DFT-r2SCAN run on litharge (PbO), 2D sheet, layer count 4 finished: electron affinity = 2.42 eV
HSEsol run on Al2NP(11-20) surface [P3m1, #156], 5.2-Å-thick slab finished: electron affinity = 3.71 eV
PBEsol+D3 run on CdZn3O4(11-20) surface [P3m1, #156], 8.4-Å-thick slab finished: electron affinity = 4.59 eV
PBE+D3(BJ) run on 3R-MoS2 [R3m, #160], 2D sheet, layer count 2 (remark: doubtful) finished: electron affinity = 4.19 eV [experimental value: MoS2 (P63/mmc): electron affinity 4 eV]
DFT-PBE run on PbSe, 2D sheet finished: electron affinity = 3.25 eV
r²SCAN+rVV10 run on Sn2SSe [Amm2, #38], 2D sheet, 1-layer slab (remark: doubtful) finished: electron affinity = 3.16 eV
DFT-PBEsol run on CdZn2O3(010) surface [Imm2, #44], 20.0-Å-thick slab finished: electron affinity = 5.66 eV
DFT-PBE run on InAl2Sb3(010) surface [Imm2, #44], 20.2-Å-thick slab finished: electron affinity = 4.05 eV